{"formula": "Si₃N₄ on polar-face Al₀.₂₅Ga₀.₇₅N", "case": "Ga atom (bonded to 1 H at 1.90 Å and 4 N at 1.93 to 2.02 Å; bonded to the added H; 3.3 Å into the Al0.25Ga0.75N from the interface at the metal face (0001) of Al0.25Ga0.75N) at interstitial H (charge -1; 2.6 Å into the Al0.25Ga0.75N from the interface at the metal face (0001) of Al0.25Ga0.75N) in a stack", "xc": "HSE06 ΔSCF", "remark": "atoms' shifts narrowly missed their lab check; one small model of the interface", "Ga 2p core-level shift relative to the same atom in the defect-free structure [eV]": -0.69}
{"formula": "amorphous Ga-Zn oxide (Ga:Zn = 1:1)", "case": "metal with a share of the trapped electrons at an O vacancy holding one H (charge -1; with two electrons trapped on metals)", "xc": "r²SCAN ΔSCF", "remark": "not checked against measurements; a learned potential made the glass; without the cell's charged background, about 0.2 eV higher per unit of positive charge; some sites include a lasting rearrangement of the glass", "avg. ΔBE(Ga 2p) (29 Ga sites, vs. mean Ga BE of the defect-free film) [eV]": -0.52, "minimum Ga 2p core-level binding-energy shift over 29 Ga sites (relative to the Ga mean in the defect-free film) [eV]": -1.13, "shift in Ga 2p core-electron binding energy (ΔCEBE) from the Ga average of the film without defects, maximum of 29 gallium sites [eV]": 0.01, "average Ga 2p binding energy of the 6 sites bonded to 2 O and 1 H minus the average for Ga in the defect-free film [eV]": -0.34, "Ga 2p BE shift vs. the defect-free film's Ga mean (average of the 21 sites with 3 O as bonded neighbors) [eV]": -0.58}
{"formula": "a-Ga-Zn-O (cation ratio Ga:Zn = 2:1)", "case": "Ga atom (neighbours O at 1.84, 1.87 and 1.87 Å; H at 1.56 Å; nearest metal Zn at 3.08 Å; 1.56 Å from the defect) at an O vacancy holding one H (charge +1; as H on metal; the missing O was bonded to 2 Ga and 1 Zn; nearest metals Ga at 1.8 Å, Zn at 2.1 Å, Ga at 2.7 Å, Ga at 3.6 Å and Ga at 3.6 Å)", "xc": "r²SCAN ΔSCF", "remark": "not checked against measurements; a learned potential made the glass; without the cell's charged background, about 0.2 eV higher per unit of positive charge", "gallium 2p core-level binding energy minus its mean value in the film without defects [eV]": -0.16}
{"formula": "amorphous Ga₂O₃", "case": "Ga atom (neighbours O at 1.81, 1.85, 1.87 and 1.88 Å; nearest metal Ga at 2.81 Å; 2.11 Å from the defect) at an O vacancy (charge +2; the missing O was bonded to 3 Ga; nearest metals Ga at 2.1 Å, Ga at 2.2 Å, Ga at 3.0 Å, Ga at 3.1 Å and Ga at 3.3 Å)", "xc": "LAK ΔSCF on r²SCAN geometries", "remark": "not checked against measurements; a learned potential made the glass; without the cell's charged background, about 0.2 eV higher per unit of positive charge", "gallium 2p core-level binding energy minus its mean value in the film without defects [eV]": 0.61}
{"formula": "a-Ga-Zn-O (cation ratio Ga:Zn = 5:1)", "case": "Ga atom (neighbours O at 1.87, 1.93, 1.96 and 2.05 Å; H at 1.63 Å; nearest metal Ga at 2.88 Å; 1.63 Å from the defect) at an O vacancy with one H 2.1 Å away (charge -1; as H on metal; the missing O was bonded to 3 Ga; the metals nearest to the vacant site are Ga at 1.5 Å, Ga at 1.7 Å, Ga at 2.5 Å, Ga at 3.5 Å and Zn at 3.5 Å)", "xc": "r²SCAN ΔSCF", "remark": "not checked against measurements; a learned potential made the glass; metals trap two of the electrons; without the cell's charged background, about 0.2 eV higher per unit of positive charge", "gallium 2p core-level binding energy minus its mean value in the film without defects [eV]": -0.21}
{"formula": "amorphous InGaZnO_x (In/Ga/Zn molar ratio 1/4/1)", "case": "Ga atom (with a share of the trapped electrons; neighbours O at 1.86, 1.91 and 2.05 Å; nearest metal Zn at 2.39 Å; 3.89 Å from the defect) at an O vacancy holding one H (charge -1; as H on metal; the missing O was bonded to 1 In, 1 Ga and 2 Zn; nearest metals Zn at 1.9 Å, Zn at 2.0 Å, Ga at 2.2 Å, In at 2.2 Å and Ga at 3.4 Å)", "xc": "HSE06 ΔSCF on r²SCAN geometries", "remark": "not checked against measurements; a learned potential made the glass; metals trap two of the electrons, and in HSE06 such forms are almost never as stable as charge +1; includes a lasting rearrangement of the glass; without the cell's charged background, about 0.2 eV higher per unit of positive charge", "gallium 2p core-level binding energy minus its mean value in the film without defects [eV]": -0.54}
{"formula": "a-In-Ga-O (cation ratio In:Ga = 3:1)", "case": "Ga atom (neighbours O at 1.89, 1.90, 1.92, 2.10 and 2.19 Å; H at 1.88 Å; nearest metal Ga at 3.03 Å; 1.88 Å from the defect) at an O vacancy holding one H (charge -1; as H on metal; the missing O was bonded to 3 In and 1 Ga; nearest metals In at 1.9 Å, In at 2.0 Å, Ga at 2.1 Å, In at 2.7 Å and Ga at 3.7 Å)", "xc": "HSE06 ΔSCF on r²SCAN geometries", "remark": "not checked against measurements; a learned potential made the glass; it may ionize in a larger cell; metals trap two of the electrons, and in HSE06 such forms are almost never as stable as charge +1; without the cell's charged background, about 0.2 eV higher per unit of positive charge", "gallium 2p core-level binding energy minus its mean value in the film without defects [eV]": -0.03}
{"formula": "a-SiO₂ on a-InGaZnO₄", "case": "Ga atom (bonded to 4 O at 1.80 to 2.03 Å; 2.8 Å from the defect's centre; 3.5 Å into the amorphous InGaZnO4 from the interface) at an O vacancy with 2 N in place of 2 O beside it (charge +5; spin moment 1 μB; 1.4 Å into the amorphous InGaZnO4 from the interface) in a stack", "xc": "r²SCAN ΔSCF on HSE06 geometries", "remark": "atoms' shifts narrowly missed their lab check; one small model of the interface; the mean of any spin-split line; includes a wider rearrangement of the stack; an unsure alignment; atoms move off their sites; the defect has rebonded away from its first site", "Ga 2p binding energy shift relative to the average inside the defect-free amorphous InGaZnO₄ [eV]": 1.16}
{"formula": "a-Al₂O₃ on a-InGa₃Zn₂O₈", "case": "Ga atom (bonded to 4 O at 1.92 to 2.09 Å and 1 Zn at 2.56 Å; 1.6 Å from the defect's centre; 5.4 Å into the amorphous InGa3Zn2O8 from the interface) at an O vacancy (charge 0; 6.5 Å into the amorphous InGa3Zn2O8 from the interface) in a stack", "xc": "HSE06 ΔSCF", "remark": "atoms' shifts narrowly missed their lab check; one small model of the interface", "Ga 2p core-level shift relative to the same atom in the defect-free structure [eV]": -0.52}
{"formula": "a-Ga-Zn-O (cation ratio Ga:Zn = 1:2)", "case": "Ga atom (neighbours O at 1.85, 1.86 and 1.93 Å; H at 1.57 Å; nearest metal Zn at 3.02 Å; 1.57 Å from the defect) at an O vacancy holding two H (charge 0; as two H on metals; the missing O was bonded to 1 Ga and 3 Zn; nearest metals Ga at 1.7 Å, Zn at 2.2 Å, Zn at 2.4 Å, Zn at 2.5 Å and Zn at 3.3 Å)", "xc": "HSE06 ΔSCF on r²SCAN geometries", "remark": "not checked against measurements; a learned potential made the glass; includes a lasting rearrangement of the glass", "gallium 2p core-level binding energy minus its mean value in the film without defects [eV]": 0.04}
{"formula": "amorphous In-Ga-Zn oxide (In:Ga:Zn = 2:1:3)", "case": "Ga atom (with a share of the trapped electrons; neighbours O at 1.88, 2.00, 2.08 and 2.13 Å; nearest metal In at 2.86 Å; 1.88 Å from the defect) at an O vacancy holding one H (charge -1; as H on metal; the missing O was bonded to 2 In and 1 Ga; nearest metals In at 1.9 Å, Ga at 1.9 Å, In at 2.4 Å, Zn at 2.6 Å and Zn at 3.3 Å)", "xc": "HSE06 ΔSCF on r²SCAN geometries", "remark": "not checked against measurements; a learned potential made the glass; it may ionize in a larger cell; metals trap two of the electrons, and in HSE06 such forms are almost never as stable as charge +1; without the cell's charged background, about 0.2 eV higher per unit of positive charge", "gallium 2p core-level binding energy minus its mean value in the film without defects [eV]": -0.60}
{"formula": "a-In-Ga-O (cation ratio In:Ga = 2:1)", "case": "Ga atom (neighbours O at 1.82, 1.86 and 1.90 Å; H at 1.53 Å; nearest metal In at 3.00 Å; 1.53 Å from the defect) at an O vacancy holding one H (charge -1; as H on metal; the missing O was bonded to 2 In and 2 Ga; nearest metals In at 1.6 Å, In at 2.0 Å, Ga at 2.2 Å, Ga at 3.0 Å and Ga at 3.3 Å)", "xc": "HSE06 ΔSCF on r²SCAN geometries", "remark": "not checked against measurements; a learned potential made the glass; it may ionize in a larger cell; metals trap two of the electrons, and in HSE06 such forms are almost never as stable as charge +1; includes a lasting rearrangement of the glass; without the cell's charged background, about 0.2 eV higher per unit of positive charge", "gallium 2p core-level binding energy minus its mean value in the film without defects [eV]": -0.64}